{"formula": "electron-attachment-induced O2CH loss from gas-phase TaCl4(O2CH) giving TaCl4⁻", "xc": "ωB97M-V//ωB97X-D3(BJ)", "remark": "not checked against measurements; a ground state's spin is unsure", "thermochemical reaction threshold ΔE(0 K) [eV]": 2.29}
{"formula": "gas-phase dissociative ionization e⁻ + WO2(OEt)2 → WO(OEt)2 + O⁺ + 2 e⁻", "xc": "B2GP-PLYP-D3(BJ)//ωB97X-D3(BJ)", "remark": "not checked against measurements", "thermochemical reaction threshold ΔE(0 K) [eV]": 20.72}
{"formula": "dissociative attachment process e + GeCl3I → Cl⁻ + GeCl2I in the gas phase", "xc": "r2SCAN-D4//ωB97X-D3(BJ)", "remark": "not checked against measurements", "thermochemical reaction threshold ΔE(0 K) [eV]": 0.00}
{"formula": "the gas-phase ion-pair formation e⁻ + WCp(NO) → WCp⁺ + NO⁻ + e⁻", "xc": "ωB97M-V//ωB97X-D3(BJ)", "remark": "not checked against measurements; a ground state's spin is unsure; spin-contaminated", "thermochemical reaction threshold ΔE(0 K) [eV]": 9.74}
{"formula": "formation of the TiF2⁺/O⁻ ion pair in electron collisions with free TiOF2 molecules", "xc": "r2SCAN-D4//ωB97X-D3(BJ)", "remark": "not checked against measurements", "thermochemical reaction threshold ΔE(0 K) [eV]": 13.34}
{"formula": "the gas-phase dissociative ionization e⁻ + CoF(OH) → CoF⁺ + OH + 2 e⁻", "xc": "CCSD(T)//ωB97X-D3(BJ)", "remark": "not checked against measurements", "thermochemical reaction threshold ΔE(0 K) [eV]": 13.00}
{"formula": "dissociative attachment (e + BCl → B + Cl⁻, gas phase)", "xc": "ωB97M-V//ωB97X-D3(BJ)", "remark": "not checked against measurements", "thermochemical reaction threshold ΔE(0 K) [eV]": 1.75}
{"formula": "dissociative attachment process e + ClCO → O⁻ + CCl in the gas phase", "xc": "ωB97M-V//ωB97X-D3(BJ)", "remark": "not checked against measurements", "thermochemical reaction threshold ΔE(0 K) [eV]": 5.77}